First-principles data

amorphous HfO2 with 6.7 F per nm², reaction Hf(MeCp)2Me(OMe) → Hf(MeCp)2(OMe)* + Me* (Hf(MeCp)2Me(OMe) = methoxo(methyl)bis(methylcyclopentadienyl)hafnium), 1.19 nm² cell
functional: rev-vdW-DF2//r²SCAN+rVV10
remark: r2SCAN+rVV10 missed its lab check on barriers; a lower path may exist; crowded by its periodic images; one patch of a glass that a learned potential made; the slab has a lower form
activation barrier from the adsorbed state: 0.96 eV
transition-state level, with the zero of energy at the separated reactants: -0.62 eV

clean Cu(111) surface, reaction Ru(C6H6)(chd) → Ru(chd)* + C6H6* (Ru(C6H6)(chd) = (benzene)(1,3-cyclohexadiene)ruthenium), simulation cell cross-section 0.88 nm²
functional: optB88-vdW//r²SCAN+rVV10
remark: r2SCAN+rVV10 missed its lab check on barriers; from a constrained structure, not a true saddle
activation barrier from the adsorbed state: 1.65 eV
transition-state level, with the zero of energy at the separated reactants: 0.84 eV